DFT results

formula  space group  system  theory  remark  result  expt.
NiSnSb2  P3m1  -  DFT (PBEsol)  -  reflectance at 589 nm 54.09 %; n at 589 nm 2.583; optical extinction coefficient at a wavelength of 589 nm 3.110; n at 193 nm 0.883; optical extinction coefficient at a wavelength of 193 nm 1.919  -
cubic ordered Mo3Mg0.5Cd0.5  Pm-3  superlattice with a 1 + 1 repeat  OFR2  doubtful: it includes the strain energy of another functional's geometry  ΔE_f 0.29 eV per atom  -
HoCsS2  R-3m  -  DFT (r2SCAN)  not the ground state; doubtful: the cell isn't fully relaxed  largest atomic spin magnetic moment 3.766 Bohr magnetons  -
hexagonal WO3  P63  -  hybrid DFT (HSE06)  -  density 7.957 g/cm3; unit cell dimension a 4.937 Å; c-axis lattice parameter 4.585 Å  WO3 (P21/c): density 7.16 g/cm³
cubic VNbAl2O8  F-43m  superlattice with a 1 + 1 repeat  TASK  -  hole eff. mass (directional harmonic avg.) 1.630 mₑ  -
monoclinic Al3ZrHf  C2  superlattice with a 4 + 4 repeat  MACE-MPA-0 (machine-learned potential)  -  K_0 120 GPa  -
ZrCuSiAs-type ZnLaAsO  -  -  r2SCAN+rVV10  -  average volume per atom 18.8 Å³/atom  -
Po2Bi2S  -  sheet, two layers, parallel, Po over Po  r2SCAN+D4  -  electron affinity 4.29 eV  -
orthorhombic PtPdZrSiGe  C222  superlattice with a 2 + 2 repeat  DFT (PBEsol)  -  density of states within about 0.4 eV of the Fermi energy 0.544 states/eV per atom  -
orthorhombic CoRh2W  Ama2  -  HISS  -  calculated band gap 0.00 eV  -
tetragonal Ni3Nb2  P4/nmm  -  DFT (PBEsol)  -  density of states within about 0.4 eV of the Fermi energy 0.679 states/eV per atom  -
trigonal Co2TiAsP  P3m1  superlattice with a 1 + 1 repeat  hybrid DFT (HSE06)  -  calculated band gap 0.00 eV  -